According to r2SCAN+rVV10, the NbN (100) (Fm-3m)/InSb (110) (F-43m) interface (remark: this method failed a lab check: work of separation) has a work of separation of 1.02 J m-2.
At the r2SCAN+rVV10 level, the W (100) (Im-3m)/HfC (100) (Fm-3m) interface, lattice match 2 shows a work of separation of 6.15 J m-2, a smallest cross-interface atomic separation of 2.07 Å and a Φ(W) − Φ(HfC) of 0.0297 eV.
At the r2SCAN+rVV10 level, Fd-3m Gd2Sn2O7(110) on F-43m AlP(110) shows a work of separation of 1.48 J m-2, a smallest cross-interface atomic separation of 1.81 Å and a dipole-induced potential shift at the interface of -2.28 eV.
According to r2SCAN+rVV10, the InBi (102) (P4/nmm)/Pd (111) (Fm-3m) interface has a work of separation of 2.39 J m-2, a smallest cross-interface atomic separation of 2.57 Å and a Φ(InBi) − Φ(Pd) of -1.17 eV.